Simulation summary

(001) VN surface (#139)
functional: r²SCAN
remark: perhaps lowered by a distortion
γ_surf: 1.5 J m⁻²

(01-12) rh-In2O3 surface
functional: r²SCAN
γ_surf: 1.3 J m⁻²

(101) Li2Ca2NdYF12 surface (#1)
functional: r²SCAN
γ_surf: 0.8 J m⁻²

(011) InGaGe2Te surface (#74)
functional: r2SCAN+rVV10
γ_surf: 0.7 J m⁻²

(110) Mg3MnCoNi surface (#216)
functional: r²SCAN
γ_surf: 1.4 J m⁻²

(100) CaMnO3 surface (#62)
functional: r²SCAN
γ_surf: 1.4 J m⁻²

(11-20) RbBaNiIrO6 surface (#166)
functional: r²SCAN
γ_surf: 0.7 J m⁻²

(111) MnBe2 surface (#227)
functional: r²SCAN
γ_surf: 2.5 J m⁻²

(01-13) Fe6CoIrPt surface (#164)
functional: r²SCAN
γ_surf: 2.5 J m⁻²

LiNiOF (Pmmn), (001) surface
functional: r2SCAN+U
γ_surf: 0.6 J m⁻²

(010) YNi2 surface (#63), without spin polarization
functional: r²SCAN
γ_surf: 1.5 J m⁻²

SiF4 (I-43m), (100) surface
functional: r²SCAN
γ_surf: 0.1 J m⁻²

(102) MnBi surface (#129)
functional: r2SCAN+rVV10
remark: perhaps lowered by a distortion
γ_surf: 0.3 J m⁻²

(11-20) ordered Mg0.5Zn0.5O surface (#156)
functional: r²SCAN
γ_surf: 1.4 J m⁻²

(010) ScHg2Sn surface (#63)
functional: r2SCAN+rVV10
γ_surf: 0.8 J m⁻²

(331) NbMn2 surface (#227)
functional: r2SCAN+rVV10
γ_surf: 2.7 J m⁻²